Simulation summary

r2SCAN with HSE06 band edges gives an Y vacancy defect (Vac_Y) in yttrium scandate in Pnma a zero-phonon transition energy for electron capture by the q = -2 defect of 4.74 eV, a reorganisation energy λ for electron capture by a centre of charge -2 of 1.13 eV, a mean phonon energy ħω for electron capture at q = -2 of 56 meV, a lower-bound Huang-Rhys factor for capture of an electron by the defect with charge -2 of 20.1, a classical activation energy for non-radiative electron capture by a centre of charge -2 of 2.88 eV and a luminescence band maximum for radiative capture of an electron by the defect with charge -2 of 3.61 eV.
r2SCAN predicts that a (1 0 1)-oriented surface of ErFe₂Si₂ in I4/mmm (terminated by a half layer of Er, with Fe beneath) (remark: 4f moments left out) has a site-projected magnetic moment of the outermost Fe atoms of 2.46 Bohr magnetons.